First-principles data

LaZn2PN4 (I-42m, #121) was studied in r²SCAN+SOC, where its r2SCAN gap with the coupling equals 2.28 eV.
K3Sr2PaS6 (C2/m, #12) was studied in r²SCAN+SOC, where its r2SCAN gap with the coupling equals 2.26 eV.
RbBiCr2O8 (Pnna, #52) was studied in r²SCAN+SOC, where its r2SCAN gap with the coupling equals 2.36 eV.
Mg2ZrS4 (Cmcm) was studied in r²SCAN+SOC, where its r2SCAN gap with the coupling equals 0.67 eV.
KLiGeO3 (Cmcm, #63) was studied in r²SCAN+SOC, where its r2SCAN gap with the coupling equals 4.26 eV.
Within r²SCAN+SOC, NaZnInCl4 (P2_1/m, #11) is found to have a r2SCAN gap with the coupling of 3.81 eV.
Within r²SCAN+SOC, C10H14N2O4S (P-1, #2) is found to have a r2SCAN gap with the coupling of 3.33 eV.
Within r²SCAN+SOC, strontium tantalum oxynitride (SrTaO2N) (Cc, #9) is found to have a r2SCAN gap with the coupling of 1.59 eV. In the lab, SrTaO2N (perovskite, I4/mcm) shows an optical gap of 2.1 eV (powder, 298 K, diffuse reflectance onset).
Within r²SCAN+SOC, RbAuBr2 (R-3m, #166) is found to have a r2SCAN gap with the coupling of 3.32 eV.
Within r²SCAN+SOC, CdF4 (C2/m, #12) is found to have a r2SCAN gap with the coupling of 3.35 eV.
Within r²SCAN+SOC, KNaSnS2 (C2/m) is found to have a r2SCAN gap with the coupling of 1.88 eV.
Within r²SCAN+SOC, Rb2Li2P2Se6 (C2/m) is found to have a r2SCAN gap with the coupling of 1.68 eV.